Ziman's formula (on r2SCAN's electron-phonon coupling, with PBEsol's spin-orbit correction) predicts that Sc3HfN4 (space group Pm-3m) (spin-orbit: if heavy) has a temperature coefficient of the phonon-limited resistivity at 300 K (r2SCAN, with any spin-orbit correction) of 0.515 % per K.

Ziman's formula (on r2SCAN's electron-phonon coupling, with PBEsol's spin-orbit correction) gives tetragonal Y<sub>4</sub>Bi<sub>3</sub>Te<sub>3</sub> (space group P4mm) (spin-orbit: if heavy) a temperature coefficient of the phonon-limited resistivity at 300 K (r2SCAN, with any spin-orbit correction) of 0.345 % per K.

Ziman's formula (on r2SCAN's electron-phonon coupling, with PBEsol's spin-orbit correction) gives B19 MoIr (space group Pmma) (spin-orbit: if heavy) a temperature coefficient of the phonon-limited resistivity at 300 K (r2SCAN, with any spin-orbit correction) of 0.371 % per K.

Ziman's formula (on r2SCAN's electron-phonon coupling, with PBEsol's spin-orbit correction) gives D022 TaPt<sub>3</sub> (space group I4/mmm) (spin-orbit: if heavy) a temperature coefficient of the phonon-limited resistivity at 300 K (r2SCAN, with any spin-orbit correction) of 0.352 % per K.

Ziman's formula (on r2SCAN's electron-phonon coupling, with PBEsol's spin-orbit correction) gives α-Ta2C (space group P-3m1) (spin-orbit: if heavy) a temperature coefficient of the phonon-limited resistivity at 300 K (r2SCAN, with any spin-orbit correction) of 0.412 % per K.

Ziman's formula (on r2SCAN's electron-phonon coupling, with PBEsol's spin-orbit correction) predicts that orthorhombic Lu<sub>3</sub>S<sub>4</sub> (space group Cmmm) (spin-orbit: if heavy) has a temperature coefficient of the phonon-limited resistivity at 300 K (r2SCAN, with any spin-orbit correction) of 0.366 % per K.

Ziman's formula (on r2SCAN's electron-phonon coupling, with PBEsol's spin-orbit correction) predicts that orthorhombic Pt<sub>2</sub>Ag<sub>5</sub>H<sub>4</sub> (space group Cmmm) (spin-orbit: if heavy) has a temperature coefficient of the phonon-limited resistivity at 300 K (r2SCAN, with any spin-orbit correction) of 0.379 % per K.

Ziman's formula (on r2SCAN's electron-phonon coupling, with PBEsol's spin-orbit correction) gives HfZr5N4 (space group C2/m) a temperature coefficient of the phonon-limited resistivity at 300 K (r2SCAN, with any spin-orbit correction) of 0.408 % per K.

Ziman's formula (on r2SCAN's electron-phonon coupling, with PBEsol's spin-orbit correction) gives hexagonal Hf<sub>2</sub>Zr<sub>3</sub>B<sub>10</sub> (space group P6/mmm) (spin-orbit: if heavy) a temperature coefficient of the phonon-limited resistivity at 300 K (r2SCAN, with any spin-orbit correction) of 0.511 % per K.

Ziman's formula (on r2SCAN's electron-phonon coupling, with PBEsol's spin-orbit correction) gives hexagonal Hf<sub>5</sub>CuSb<sub>3</sub> (space group P6<sub>3</sub>/mcm) (spin-orbit: if heavy) a temperature coefficient of the phonon-limited resistivity at 300 K (r2SCAN, with any spin-orbit correction) of 0.349 % per K.

Ziman's formula (on r2SCAN's electron-phonon coupling, with PBEsol's spin-orbit correction) predicts that hexagonal PtTe (space group P6<sub>3</sub>mc) (spin-orbit: if heavy) has a temperature coefficient of the phonon-limited resistivity at 300 K (r2SCAN, with any spin-orbit correction) of 0.345 % per K.

Ziman's formula (on r2SCAN's electron-phonon coupling, with PBEsol's spin-orbit correction) gives orthorhombic Y<sub>3</sub>BiTe<sub>2</sub> (space group Immm) a temperature coefficient of the phonon-limited resistivity at 300 K (r2SCAN, with any spin-orbit correction) of 0.345 % per K.

Ziman's formula (on r2SCAN's electron-phonon coupling, with PBEsol's spin-orbit correction) predicts that rhombohedral LaThSbTe (space group R3m) (spin-orbit: if heavy) has a temperature coefficient of the phonon-limited resistivity at 300 K (r2SCAN, with any spin-orbit correction) of 0.341 % per K.

Ziman's formula (on r2SCAN's electron-phonon coupling, with PBEsol's spin-orbit correction) predicts that tetragonal La<sub>5</sub>BiTe<sub>4</sub> (space group I4/mmm) has a temperature coefficient of the phonon-limited resistivity at 300 K (r2SCAN, with any spin-orbit correction) of 0.342 % per K.

Ziman's formula (on r2SCAN's electron-phonon coupling, with PBEsol's spin-orbit correction) gives hexagonal IrSn (space group P-62m) (spin-orbit: if heavy) a temperature coefficient of the phonon-limited resistivity at 300 K (r2SCAN, with any spin-orbit correction) of 0.349 % per K.

Ziman's formula (on r2SCAN's electron-phonon coupling, with PBEsol's spin-orbit correction) predicts that tetragonal ScHfN<sub>2</sub> (space group I4<sub>1</sub>/amd) (spin-orbit: if heavy) has a temperature coefficient of the phonon-limited resistivity at 300 K (r2SCAN, with any spin-orbit correction) of 0.476 % per K.

Ziman's formula (on r2SCAN's electron-phonon coupling, with PBEsol's spin-orbit correction) predicts that tetragonal Sc<sub>5</sub>Tl<sub>2</sub>O<sub>2</sub> (space group P4/mmm) has a temperature coefficient of the phonon-limited resistivity at 300 K (r2SCAN, with any spin-orbit correction) of 0.401 % per K.

Ziman's formula (on r2SCAN's electron-phonon coupling, with PBEsol's spin-orbit correction) predicts that orthorhombic Ta<sub>2</sub>Nb<sub>4</sub>GaAl<sub>3</sub> (space group Amm2) (spin-orbit: if heavy) has a temperature coefficient of the phonon-limited resistivity at 300 K (r2SCAN, with any spin-orbit correction) of 0.376 % per K.

Ziman's formula (on r2SCAN's electron-phonon coupling, with PBEsol's spin-orbit correction) predicts that In4Te2Se3 (space group P-3m1) (spin-orbit: if heavy) has a temperature coefficient of the phonon-limited resistivity at 300 K (r2SCAN, with any spin-orbit correction) of 0.340 % per K.

Ziman's formula (on r2SCAN's electron-phonon coupling, with PBEsol's spin-orbit correction) gives ZrPdPt2 (space group Cmcm) (spin-orbit: if heavy) a temperature coefficient of the phonon-limited resistivity at 300 K (r2SCAN, with any spin-orbit correction) of 0.356 % per K.

Ziman's formula (on r2SCAN's electron-phonon coupling, with PBEsol's spin-orbit correction) predicts that rhombohedral YTh<sub>3</sub>C<sub>2</sub>As<sub>2</sub> (space group R3m) has a temperature coefficient of the phonon-limited resistivity at 300 K (r2SCAN, with any spin-orbit correction) of 0.380 % per K.

Ziman's formula (on r2SCAN's electron-phonon coupling, with PBEsol's spin-orbit correction) predicts that rhombohedral Mo<sub>4</sub>P<sub>3</sub>Te<sub>2</sub> (space group R-3m) has a temperature coefficient of the phonon-limited resistivity at 300 K (r2SCAN, with any spin-orbit correction) of 0.386 % per K.

Ziman's formula (on r2SCAN's electron-phonon coupling, with PBEsol's spin-orbit correction) gives HfCoAl2 (space group Cmcm) a temperature coefficient of the phonon-limited resistivity at 300 K (r2SCAN, with any spin-orbit correction) of 0.370 % per K.

Ziman's formula (on r2SCAN's electron-phonon coupling, with PBEsol's spin-orbit correction) gives Sc3Pd7Au2 (space group P4/mmm) (spin-orbit: if heavy) a temperature coefficient of the phonon-limited resistivity at 300 K (r2SCAN, with any spin-orbit correction) of 0.366 % per K.